[rev-vdW-DF2] CH₃NC(CH₃)NCH* → CH₃NC(CH₃)NC* + H* on Ru(101̄5): d_TS(C-H), breaking bond = 1.48 angstrom, magnitude of the TS imaginary frequency with the slab atoms held fixed = 706 cm-1, net QTAIM charge on the adsorbate in the transition state = -0.75 e, zero-point energy correction to the forward activation energy = -0.16 eV
[rev-vdW-DF2] elementary step CH₂CCH₂* + * → CH₂CCH* + H* on RuAl(100) with Al termination: d_TS(C-H), breaking bond = 1.74 angstrom, magnitude of the TS imaginary frequency with the slab atoms held fixed = 857 cm-1, net QTAIM charge on the adsorbate in the transition state = -2.42 e, zero-point energy correction to the forward activation energy = -0.15 eV
[rev-vdW-DF2] the reaction CH2CHC(O)CHCC* → CHCHC(O)CHCC* + H* on Rh(211): d_TS(C-H), breaking bond = 1.67 angstrom, magnitude of the TS imaginary frequency with the slab atoms held fixed = 776 cm-1, net QTAIM charge on the adsorbate in the transition state = -0.99 e, zero-point energy correction to the forward activation energy = -0.13 eV
[rev-vdW-DF2] CH₃N(CH₂)CH₃* → CH₃N(CH)CH₃* + H* on Co(0001): d_TS(C-H), breaking bond = 1.64 angstrom, magnitude of the TS imaginary frequency with the slab atoms held fixed = 826 cm-1, net QTAIM charge on the adsorbate in the transition state = -0.33 e, zero-point energy correction to the forward activation energy = -0.15 eV
[rev-vdW-DF2] CH₂F₂* → CHF₂* + H* on Ir(211): d_TS(C-H), breaking bond = 1.34 angstrom, magnitude of the TS imaginary frequency with the slab atoms held fixed = 329 cm-1, net QTAIM charge on the adsorbate in the transition state = -0.01 e, zero-point energy correction to the forward activation energy = -0.12 eV
[rev-vdW-DF2] CCHCHCHC* + O* → CCHCHCC* + OH* step on the (110) surface of Mo: d_TS(C-H), breaking bond = 1.66 angstrom, H-O separation at the saddle point for the nascent bond = 1.30 angstrom, magnitude of the TS imaginary frequency with the slab atoms held fixed = 1543 cm-1, net QTAIM charge on the adsorbate in the transition state = -2.90 e, zero-point energy correction to the forward activation energy = -0.16 eV
[rev-vdW-DF2] cleavage of hydrogen from surface-bound CH₂NCH₂, with CH₂NCH and H both staying adsorbed, on tetragonal MoSi₂(112) terminated by silicon: d_TS(C-H), breaking bond = 1.62 angstrom, magnitude of the TS imaginary frequency with the slab atoms held fixed = 724 cm-1, net QTAIM charge on the adsorbate in the transition state = -1.86 e, zero-point energy correction to the forward activation energy = -0.18 eV
[rev-vdW-DF2] C₂H₅* → C₂H₄* + H* on C49 TiSi₂(021) (Si-terminated, a < c < b setting): d_TS(C-H), breaking bond = 1.75 angstrom, magnitude of the TS imaginary frequency with the slab atoms held fixed = 509 cm-1, net QTAIM charge on the adsorbate in the transition state = -1.34 e, zero-point energy correction to the forward activation energy = -0.17 eV
[rev-vdW-DF2] surface dissociation step CHNH* + * → CNH* + H* on Al/Co-terminated CoAl(110): d_TS(C-H), breaking bond = 1.46 angstrom, magnitude of the TS imaginary frequency with the slab atoms held fixed = 645 cm-1, net QTAIM charge on the adsorbate in the transition state = -1.36 e, zero-point energy correction to the forward activation energy = -0.15 eV
[rev-vdW-DF2] reaction cyclo[CCHCHCHCH]* → cyclo[CCCHCHCH]* + H* on Ni/Si-terminated NiSi(111) precovered with 13.0 Si per nm², 1.16 nm² cell: d_TS(C-H), breaking bond = 1.57 angstrom, magnitude of the TS imaginary frequency with the slab atoms held fixed = 1309 cm-1, net QTAIM charge on the adsorbate in the transition state = -1.83 e, zero-point energy correction to the forward activation energy = -0.19 eV
[rev-vdW-DF2] the reaction CH3CHCH2* → CH3CHCH* + H* on Al-terminated γ-TiAl(110): d_TS(C-H), breaking bond = 1.55 angstrom, magnitude of the TS imaginary frequency with the slab atoms held fixed = 975 cm-1, net QTAIM charge on the adsorbate in the transition state = -1.79 e, zero-point energy correction to the forward activation energy = -0.22 eV
[rev-vdW-DF2] the reaction CH3C(CH3)NCHC* → CH3C(CH2)NCHC* + H* on Si-terminated CoSi2(111): d_TS(C-H), breaking bond = 1.59 angstrom, magnitude of the TS imaginary frequency with the slab atoms held fixed = 1031 cm-1, net QTAIM charge on the adsorbate in the transition state = -1.51 e, zero-point energy correction to the forward activation energy = -0.19 eV